Calculated properties

activated complex of the gas-phase reaction in which SiHCl3 silylates NbI5 to yield Nb(SiCl3)I4 and HI, singlet reaction channel | ωB97X-D3(BJ) | r_Nb–I (breaking bond) 3.32 angstrom | Nb–I Mayer BO (bond being broken) 0.44 | r_H–Si (breaking bond) 1.92 angstrom | H–Si Mayer BO (bond being broken) 0.13 | incipient Nb–Si bond distance 2.69 angstrom | BO_Mayer(Nb–Si) of the forming bond 0.78